Q: What does r²SCAN give for SrAu2Ga2 (space group I4/mmm, no. 139)?
A: The ΔEf is -0.61 eV atom⁻¹.

Task: estimate the r²SCAN result for MnBe2B2 (space group Immm) (no spin).
Answer: ΔEf 0.11 eV atom⁻¹

Task: estimate the r²SCAN+U result for Ba2Ni3Te2O12 (space group R3, no. 146).
Answer: ΔEf -1.70 eV atom⁻¹

Task: estimate the r²SCAN+U result for Na2Ni3RuO8 (space group C2/m, no. 12).
Answer: ΔEf -1.23 eV atom⁻¹